Crystal & Symmetry & Case & Theory & Calculated E$_{gap}$ [eV] \\
\hline
Hf3TiPd2 & P4mm & (110) surface, 6.8 Å film & HSE & 0.00 \\
Ti$_5$In & P$\bar{6}$2m, No. 189 & (10$\bar{1}$0) slab, slab thickness = 8.7 Å & GGA-PBEsol & 0.00 \\
Ir2Co & C2/m & (100) surface, 9.3 Å film & HSE & 0.00 \\
MgTaPt2 & - & (110) film, about 12 Å thick, with Cd for the outermost Mg & HISS & 0.00 \\